Compound; Space group; System; Functional; Remark; Electron affinity [eV]
RuPdGe2; P21; (100) surface, 9.8 Å film; PBE; -; 4.35
gallium aluminum nitride GaAl5N6; P31m, no. 157; (10-10) slab, 9.4 Å film; HSE06@PBE; -; 2.73
ordered W0.5Mo0.5Se2; Pmmn, no. 59; 2D sheet, 1 layer; r²SCAN+D3(BJ); -; 3.83
ordered GaSe0.625S0.375; -; 2D sheet; PBEsol; doubtful; 3.83